| Formula | System | Method | Remark | Integrated IR absorption intensity per cell, polarised along the surface normal [km/mol] |
|---|---|---|---|---|
| α-cristobalite SiO2(101) with 4.9 single silanols per nm² | band of the torsion of OH bonded to Si (one mode per cell) at the reacting site after the step O-H* + Hf(OEt)4 → O-Hf(OEt)3* + EtOH, 1.6 nm² cell | r2SCAN+rVV10 | not checked against measurements; the product may have lower forms | 2.6 |
| adsorbate-free Ru(0001) | band of the bend of SiH bonded to three Ru (the higher in wavenumber of 2 such; one mode per cell) at the reacting site after the step SiH3(NiPr2) → SiH3* + NiPr2*, computational cell 1.0 nm² in area | r2SCAN+rVV10 | not checked against measurements; the product may have lower forms | 0.0 |
| hydrogen-terminated Si(001) 2×1 surface | band of the Ge-B stretch of BH2 bonded to two Ge (mixed with the skeletal bend at GeH bonded to B, Ge and two Si; the higher in wavenumber of 2 such; one mode per cell) at the reacting site after the step BH3(g) + H* → BH2* + H2(g) (at a surface Ge atom next to Ge), computational cell 2.4 nm² in area | r2SCAN+rVV10 | not checked against measurements; the product may have lower forms | 0.3 |